Calculated properties

r²SCAN gives Zn4CuCaBaGe3 [P-4m2] (2:2 superlattice) a volume of 19.7 Å³ per atom.

HSE06 gives AlCuNiZr [P-3m1] a computed band gap of 0.00 eV.

r²SCAN gives AlB2-type yttrium disilicide a density of states within about 0.4 eV of the Fermi level of 0.499 states/eV per atom.

rigid-ion Morse (force field) predicts that MgZrO3 [R3c] has a volume of 11.7 Å³ per atom.